Relaxed structures from a DFT study of C on Al's site next to Ge on Al's site in Al2O3 (R-3c)

They can include metastable forms, forms that only their symmetry keeps from distorting, and reference structures, such as a clean host or a free molecule. Many lattices were held, and may come from another functional. Learned potentials proposed many of the starting structures, and made any amorphous part.

A supercell with the defect (74 Al, 1 C, 1 Ge and 114 O atoms, charge -1, net moment 1 μB), relaxed in HSE06:
190
Lattice="4.7596 10.9917 -4.3321 7.1393 -9.6178 -4.3321 -11.8989 -1.374 -4.3321" pbc="T T T"
Al 0.016 -0.035 -11.083
Al -0.026 -2.722 -10.571
Al -2.385 1.336 -10.571
Al 2.384 1.384 -10.59
O -3.106 -5.452 -9.753
O -3.158 -3.012 -9.831
O 1.67 -2.86 -9.753
O -0.568 -1.231 -9.831
O 1.52 0.033 -9.753
O 6.216 0.002 -9.752
O -3.405 0.121 -9.831
O 4.041 1.274 -9.752
O -3.113 2.873 -9.754
O -0.916 -4.114 -9.747
O 4.035 -1.256 -9.748
O -0.735 1.262 -9.747
O 1.65 2.853 -9.742
O -0.923 4.105 -9.738
O -3.114 5.375 -9.748
Al -4.733 -5.497 -8.916
Al -0.027 -5.47 -8.907
Al 2.371 -1.354 -8.916
Al 7.139 -1.384 -8.895
Al -4.769 2.727 -8.917
Al -0.005 2.709 -8.906
Al 4.757 2.755 -8.904
Al -2.401 6.847 -8.904
Al -2.412 -3.996 -8.517
Al -0.089 -0.094 -8.517
Al -4.63 -0.033 -8.517
Al -4.756 -8.25 -8.415
Al 2.375 -4.103 -8.429
Al 4.767 0.003 -8.415
Al 9.522 0 -8.379
Al -2.39 4.105 -8.429
Al 2.363 4.081 -8.429
Al -4.745 8.25 -8.43
O -3.829 -9.622 -7.587
O -6.405 -8.356 -7.585
O -1.655 -8.337 -7.584
O -4.033 -6.767 -7.573
O 0.712 -6.731 -7.576
O -6.213 -5.507 -7.578
O 3.296 -5.479 -7.58
O -1.474 -5.433 -7.58
O -4.025 -4.241 -7.578
O 0.719 -4.204 -7.576
O 5.491 -4.235 -7.587
O 7.856 -2.66 -7.644
O -6.375 -2.641 -7.576
O 3.121 -2.63 -7.579
O -1.639 -2.516 -7.617
O -3.735 -1.442 -7.617
O 0.93 -1.368 -7.578
O 5.683 -1.372 -7.585
O 10.453 -1.385 -7.608
O -1.757 -0.164 -7.618
O -6.343 -0.127 -7.579
O 3.121 -0.112 -7.572
O 7.857 -0.114 -7.608
O 0.686 1.437 -7.579
O -4.035 1.487 -7.578
O 5.491 1.493 -7.587
O 10.256 1.498 -7.608
O -1.475 2.722 -7.576
O 3.292 2.732 -7.584
O -6.219 2.756 -7.573
O 8.052 2.773 -7.644
O -4.038 4.014 -7.578
O 0.717 3.98 -7.576
O 5.473 4.019 -7.595
O -6.409 5.605 -7.585
O -1.659 5.591 -7.58
O 3.106 5.578 -7.577
O -3.833 6.87 -7.587
O -6.38 8.13 -7.643
O -1.665 8.127 -7.571
O -4.011 9.74 -7.595
O 0.919 6.835 -7.538
C -2.377 -1.374 -7.23
Al -2.38 -6.84 -6.753
Al 9.485 -2.742 -6.751
Al -7.108 1.361 -6.753
Al 2.358 1.356 -6.752
Al 7.166 1.402 -6.751
Al -7.138 -6.889 -6.738
Al 2.366 -6.841 -6.728
Al -4.75 -2.786 -6.726
Al 0.033 -2.724 -6.726
Al 4.78 -2.74 -6.738
Al -2.413 1.387 -6.726
Al -4.772 5.506 -6.738
Al -0.014 5.466 -6.728
Al 4.761 5.485 -6.724
Al -2.385 9.624 -6.724
Al -4.772 -5.516 -6.258
Al -0.015 -5.473 -6.266
Al 4.769 -5.49 -6.255
Al -7.107 -1.371 -6.266
Al 2.408 -1.377 -6.258
Al -9.508 2.741 -6.258
Al -0.009 2.72 -6.266
Al 4.752 2.744 -6.258
Al -4.767 2.771 -6.258
Al -2.385 6.872 -6.255
Al 7.145 6.861 -6.255
Al 2.378 -9.601 -6.224
Al 7.179 -1.362 -6.238
Al 2.37 6.857 -6.224
O 4.034 -9.728 -5.423
O 1.635 -8.116 -5.418
O 6.417 -8.131 -5.42
O -0.929 -6.858 -5.421
O 3.838 -6.853 -5.426
O -3.121 -5.642 -5.401
O 1.643 -5.595 -5.417
O 6.419 -5.612 -5.415
O -5.529 -4.042 -5.407
O -0.736 -3.98 -5.407
O 4.046 -4.014 -5.416
O -3.402 -2.956 -5.354
O 1.51 -2.771 -5.407
O 6.211 -2.762 -5.421
O -8.042 -2.745 -5.417
O -10.221 -1.477 -5.418
O -5.453 -1.492 -5.407
O -0.494 -1.473 -5.354
O 4.05 -1.481 -5.406
O -7.85 0.114 -5.421
O 1.691 0.115 -5.4
O 6.418 0.104 -5.414
O -3.234 0.305 -5.355
O -0.941 1.348 -5.408
O -10.432 1.361 -5.419
O -5.7 1.403 -5.4
O 3.848 1.374 -5.41
O -7.869 2.642 -5.41
O 1.649 2.622 -5.421
O -3.111 2.69 -5.407
O 6.354 2.671 -5.421
O -5.498 4.245 -5.406
O -0.731 4.217 -5.417
O 4.019 4.234 -5.419
O -3.302 5.507 -5.416
O 1.456 5.47 -5.418
O 6.213 5.493 -5.416
O -0.739 6.747 -5.426
O 4.033 6.753 -5.42
O 6.429 8.349 -5.426
O 1.652 8.355 -5.423
O 3.842 9.616 -5.423
Ge -2.377 -1.374 -5.317
Al 4.756 -8.236 -4.563
Al 2.415 -4.132 -4.572
Al -9.507 0.001 -4.572
Al 4.8 0.013 -4.574
Al 2.379 4.113 -4.572
Al -2.384 4.154 -4.572
Al 4.773 8.245 -4.563
Al -2.364 -4.221 -4.52
Al -4.848 0.038 -4.52
Al 0.082 0.06 -4.52
Al 2.371 -6.864 -4.098
Al 4.783 -2.751 -4.097
Al -7.162 1.411 -4.097
Al 2.428 1.377 -4.097
Al 0.003 5.482 -4.098
Al 4.757 5.498 -4.083
Al -4.797 -2.805 -4.048
Al 0.073 -2.755 -4.048
Al -2.406 1.437 -4.049
O 3.111 -5.383 -3.255
O 3.131 2.856 -3.252
O 0.927 4.101 -3.262
O 3.105 5.38 -3.255
O 0.937 -4.135 -3.239
O -1.626 -2.88 -3.239
O 3.131 -2.861 -3.247
O -4.056 -1.272 -3.239
O 0.765 -1.251 -3.206
O -6.237 0.019 -3.245
O -1.449 0.029 -3.239
O 3.338 0.003 -3.244
O -4.055 1.284 -3.206
O 0.76 1.272 -3.245
O -1.643 2.876 -3.24
Al -2.377 -1.374 -2.371
Al 2.416 -1.374 -2.395
Al 0.013 2.752 -2.392
Al 0.02 -0.005 -1.892
